[DFT-PBE] ordered Cd₀.₅Zn₀.₅Se₀.₇₅Te₀.₂₅ (space group #25): lowest zone-center optical phonon frequency (negative if imaginary) = 38.38 1/cm
[r2SCAN+rVV10] ordered Bi₂Se₁.₅S₁.₅, two-dimensional crystal (remark: doubtful: it includes the strain energy of another functional's geometry): ΔEf = -0.25 eV/atom
[MACE-MPA-0 (machine-learned potential)] PbHg₆S₇ (space group #160): ΔEf = -0.16 eV/atom
[DFT-PBE] La₂TiCoS₆ (space group #225) (remark: doubtful): magnetization M = 0.08 Bohr magnetons per atom